First-principles data

When orthorhombic CoCrSi (Pnma) is calculated with r2SCAN meta-GGA, the hole mass along the b-axis is 2.0 mₑ, the hole effective mass along the c axis is 2.6 mₑ and the hole effective mass along a is 3.5 mₑ.